Calculated properties

Calculations on CsRbPdH2 (R3m) with r2SCAN+rVV10 yield an ab-plane hole mass of 2.8 m_0 and a hole mass parallel to the c-axis of 16 m_0.
Calculations on Zr2Pd2GaSb (I-42d) with r2SCAN yield an energy separation between the two highest valence bands of 0.00 eV.